First-principles data

compound; symmetry; method; result
Li3Ba2NbN4; C2/c; r2SCAN; "field gradient Vzz (Ba) 10.8 ×10²¹ V/m²; field gradient's asymmetry (Ba) 0.70; quadrupole coupling size (Ba) 61.5 MHz; highest NQR line (Ba) 33.2 MHz; field gradient Vzz (Nb) 1.42 ×10²¹ V/m²; field gradient's asymmetry (Nb) 0.32"
In6Li2Na; Immm; r2SCAN; "field gradient Vzz (Na) -0.30 ×10²¹ V/m²; field gradient's asymmetry (Na) 0.21; quadrupole coupling size (Na) 0.745 MHz; highest NQR line (Na) 0.375 MHz; field gradient Vzz (Li) -0.04 ×10²¹ V/m²"
InCu2Pd6; C2/m; r2SCAN; "field gradient Vzz (Cu) -1.11 ×10²¹ V/m²; field gradient's asymmetry (Cu) 0.45; quadrupole coupling size (Cu) 5.92 MHz; highest NQR line (Cu) 3.06 MHz; field gradient Vzz (In) -5.47 ×10²¹ V/m²; field gradient's asymmetry (In) 0.12"
SrIrV2O8; P-3m1; r2SCAN; "field gradient Vzz (Sr) -9.90 ×10²¹ V/m²; field gradient's asymmetry (Sr) 0.06; quadrupole coupling size (Sr) 73.0 MHz; highest NQR line (Sr) 12.2 MHz; field gradient Vzz (V) -0.82 ×10²¹ V/m²; field gradient's asymmetry (V) 0.61"
Ni5Sc4Ca; P4/mmm; r2SCAN; "field gradient Vzz (Ca) -3.18 ×10²¹ V/m²; field gradient's asymmetry (Ca) 0.00; quadrupole coupling size (Ca) 3.14 MHz; highest NQR line (Ca) 0.673 MHz"
Mn(BF4)F; C2/c; r2SCAN+U; "field gradient Vzz (Mn) -9.71 ×10²¹ V/m²; field gradient's asymmetry (Mn) 0.11; quadrupole coupling size (Mn) 77.5 MHz; highest NQR line (Mn) 23.2 MHz; field gradient Vzz (B) -0.103 ×10²¹ V/m²; field gradient's asymmetry (B) 0.79"
VCrLi2O4; P2/m; r2SCAN+U; "field gradient Vzz (Cr) 1.09 ×10²¹ V/m²; field gradient's asymmetry (Cr) 0.80; quadrupole coupling size (Cr) 3.94 MHz; highest NQR line (Cr) 2.17 MHz; field gradient Vzz (V) 6.77 ×10²¹ V/m²; field gradient's asymmetry (V) 0.94"
TlHgBr5; C2/c; r2SCAN+rVV10; "field gradient Vzz (Tl) 13.3 ×10²¹ V/m²; field gradient's asymmetry (Tl) 0.95"